Calculated properties

Crystal	Space group	Case	Theory	Remark	Result	measured
Rb2CoF6	Fm-3m	-	rSCAN	doubtful: it includes the strain energy of another functional's geometry	ΔEf -2.48 eV/atom	-
Co21B6Ge2	Fm-3m	-	PBEsol	-	lattice parameter a 10.30 angstrom	a = 10.499 Å (Cr23C6 type (tau))
permingeatite (Cu3SbSe4)	-	Sc on the Sb site, 1 out of 4	HSE06	-	N(E) within ~0.4 eV of EF 0.348 states/eV per atom	-
Sc2Rh4Zn2B	I4/mmm	-	HISS	-	cell volume per atom 14.1 Å^3/atom	-